Simulation summary

## H-covered Ru(0001) (θ = 1 ML, fcc sites), C atom (in a molecule with no bond to the surface; bonded to 3 H and O; 3.7 Å above the adsorbate-free surface's top heavy atom; one of 3 alike) of intact adsorbed Hf(OMe)4, surface concentration Γ = 0.99 nm⁻²
PBEsol ΔSCF on r²SCAN+rVV10 geometries results
remark: its lab check passed, but had no case like this; the hole is probably overscreened in this small cell
C 1s core-level binding energy relative to E<sub>F</sub> (calibrated against one experimental peak): 285.87 eV

## (101) facet of SiO<sub>2</sub> in the α-cristobalite phase capped with 4.9 OCH<sub>3</sub> per nm², surface C atom (bonded to 2 H and O, and to O of the adsorbate; 0.1 Å below the adsorbate-free surface's top heavy atom) beside reacted O2 (turned into HO2 (with H from the slab, on C)), surface concentration Γ = 0.61 nm⁻²
r²SCAN ΔSCF on r²SCAN+rVV10 geometries results
remark: its lab check passed, but had no case like this; other products may be lower
binding energy E<sub>b</sub> of the carbon 1s level with respect to the vacuum level of the surface without adsorbates (calibrated to one measured line): 292.77 eV